| compound | system | theory | remark | result |
|---|---|---|---|---|
| Sb at an W site in a-W50Si20N30 | mean over sites | RPBE on r²SCAN geometries | not checked against measurements; a learned potential made the glass | substitution energy (against bulk Sb and bulk W) 1.93 eV |
| Pt at an Ta site in a-Ni50Ta50 | mean over sites | RPBE on r²SCAN geometries | not checked against measurements; a learned potential made the glass; only 2 sites gave a value | substitution energy (against bulk Pt and bulk Ta) -1.13 eV |